Computed values

H-covered Ge(111) with one adatom bound to each topmost Ge, etch step (*Ge)Ge(OH)3 + H2O(g) + NH3(g) → *GeH + Ge(OH)4(g) + NH3(g) (H2O breaking the last Ge-Ge back bond, with NH3 as the proton's relay; once the site has reacted with 2 H2O), 1.25 nm² surface cell / HSE06-D3(BJ)//r2SCAN+rVV10 (remark: r2SCAN+rVV10 missed its lab check on barriers; may include the relief of strain in an etched pit) / activation energy of the reverse reaction starting from the adsorbed products 0.72 eV
α-cristobalite SiO2(101) with a single-silanol surface concentration of 4.9 × 10¹⁴ cm⁻², reaction O-SiH2(NHtBu)* + MeOH → O-SiH2(OMe)* + tBuNH2 (co-reactant's ligand exchange; following O-H* + SiH2(NHtBu)2 → O-SiH2(NHtBu)* + tBuNH2; the grafted Si is bonded to one O of the surface), 1.63 nm² supercell / RPBE//r2SCAN+rVV10 (remark: r2SCAN+rVV10 missed its lab check on barriers; a higher saddle may lie on the way; the by-product is still bonded; the saddle covers only part of the step) / reverse barrier height measured from the adsorbed product state 0.21 eV
As dangling bond backed by one As atom, one Ga atom and one In atom near the Al2O3 interface with the As-terminated (001) face of In0.5Ga0.5As, 1.3 Å into the In0.5Ga0.5As from interface 1, the upper As-terminated (001) face of In0.5Ga0.5As against Al2O3, total charge -1, reaction: As-H → bare As + H in a nearby bond / r2SCAN (remark: one path at one site in one model; the bonds that change differ from those named; an end point may not be fully relaxed; may include a change elsewhere in the stack; more than one step, with one saddle converged; the path dips below its end; not checked against measurements) / reverse activation energy 0.54 eV